Simulation summary

formula	symmetry	system	functional	result
MgIrSn	F-43m	-	RPA on RPBE's orbitals, for r²SCAN's lowest face	surface energy γ (RPA) 1.14 J/m^2
Mg3Ti2O7	P-1	-	r2SCAN meta-GGA	B_0 97 GPa
Sc4Nb4F27	P-1	-	r2SCAN meta-GGA	volume per atom 14.0 Å3/atom
monoclinic Mg3Ni7B2C	Cm	no spin	r2SCAN meta-GGA	ρ_calc 5.88 g/cc; cohesive energy per atom 4.60 eV atom⁻¹; density of states at the Fermi energy 0.443 per eV per atom